At the r2SCAN on r2SCAN+rVV10 geometries level, a slab model of the monoclinic HfO₂ (111) surface (P21/c, free-standing, 2 cation layers) (clean slab with optimized in-plane lattice vectors, areas as cleaved) (remark: not checked against measurements; the film left that phase as it relaxed, and what it became depends on the search) shows an excess energy per surface area (mean of both faces, relative to the crystal) of 1.004 J/m², an energy relative to the bulk monoclinic (P21/c) phase of 761.1 meV per cation and a magnitude of the difference between its faces' vacuum levels of 0.00 eV. At the CCSD(T)//PBE0-D3(BJ) level, the gas-phase reaction Rh(iPr-amd)(C2H4)2 → Rh(C2H4)2 + iPr-amd (iPr-amd: N,N'-diisopropylacetamidinato) (remark: not checked against measurements) shows a bond dissociation enthalpy at 298 K of 343.2 kJ/mol.